Within GFN1-xTB (tight binding), Al<sub>2</sub>GaAs<sub>3</sub> (I-4m2) (remark: without LO-TO splitting) is found to have a highest phonon wavenumber at q = 0 (without LO–TO splitting) of 352 cm⁻¹. Within PBE+U, HgCoO<sub>2</sub> (Pna2<sub>1</sub>) is found to have a largest local spin magnetic moment μ<sub>spin</sub> of 2.640 μB. Within PET-MAD-S 1.6 (machine-learned potential), Hf4ZrCN4 (R3m) (-1% biaxial strain in the (0001) plane) is found to have a strain-induced change in total energy of 2.940 meV atom⁻¹ and an avg. in-plane stress (+ = tension) of -3.992 GPa. Within DFT (PBEsol), KNi<sub>2</sub>Se<sub>2</sub> (I4/mmm) (under biaxial strain of +1% in the (001) plane) is found to have a lowest Γ-point phonon frequency excluding acoustic modes (imaginary reported as negative) of 40.16 cm⁻¹. GeSiO<sub>4</sub> (P321) (P321-type order, 25% pairs of dissimilar atoms) was studied in MACE-MPA-0 (machine-learned potential), where its volume per atom equals 17.4 Å³/atom. Within r2SCAN meta-GGA, Pd3In2Bi2 (C2/m) (on the lattice of Ni3In2Bi2) is found to have a mean NN distance of 2.668 Å and a mean radius of the first coordination shell around the palladium site of 2.744 Å. Within DFT (PBE), InGa<sub>3</sub>Al<sub>2</sub>P<sub>6</sub> (Cm) (under biaxial strain of +0.8% in the (100) plane) is found to have a volume per atom of 22.0 Å³/atom. HfCoNiSi<sub>2</sub> (C2) was studied in PET-OMat-S (machine-learned potential), where its ΔH<sub>f</sub> equals -0.74 eV/atom. Al<sub>3</sub>Nb<sub>3</sub>N<sub>8</sub> (R-3m) was studied in PET-OMAD-S (machine-learned potential), where its second-order elastic constant C<sub>44</sub> equals 60.98 GPa. Sn4GeSi7 (Cm) was studied in PET-OMat-S (machine-learned potential), where its lowest Γ-point phonon frequency excluding acoustic modes (imaginary reported as negative) equals 34.86 cm⁻¹. Within PET-OMat-S (machine-learned potential), CdHgZnS<sub>3</sub> (P3m1) is found to have an isotropic shear modulus μ (Hill approximation) of 20.34 GPa, a Young's modulus (Voigt–Reuss–Hill average) of 54.35 GPa, a second-order elastic constant C<sub>11</sub> of 84.13 GPa, a second-order elastic constant C<sub>12</sub> of 38.40 GPa, a second-order elastic constant C<sub>13</sub> of 37.49 GPa and a second-order elastic constant C<sub>33</sub> of 103.0 GPa. Zn<sub>2</sub>SSe (P-4m2) was studied in r2SCAN meta-GGA, where its relative energy E<sub>rel</sub> (reference: P3m1 structure) equals -3.18 meV atom⁻¹.